{"compound": "hydrogenated amorphous silicon nitride (SiN:H) with 20% H (modelled as Si44N62H26)", "system": "reaction Si-H + HBr → Si-Br + H2 of one molecule with one Si-H bond, at one 1.48 Å bond picked for a low transition state, with the attacked Si bonded to H at 1.48, N at 1.72, N at 1.73 and N at 1.75 Å, and the leaving H to 1 Si", "method": "r2SCAN on r2SCAN+rVV10 geometries", "remark": "barely checked against measurements; the glass is a bond-switching model; probably about 0.2 eV too low, to judge by coupled cluster on molecules", "transition-state energy (relative to the free gas and the empty glass) [eV]": 1.14, "activation barrier (from the molecule's lowest state beside the bond) [eV]": 1.52}